Crystal, Symmetry, System, Functional, Sb isomer shift relative to InSb [mm/s], Sb quadrupole coupling constant [mm/s], zz component of the Sb electric-field-gradient tensor in its principal axis system [×10²¹ V/m²], EFG asymmetry (Sb)
Tl3CeSb2S6, C2/m, 121Sb Mössbauer spectrum, r2SCAN+rVV10, -8.52, 0.49, -1.13, 0.38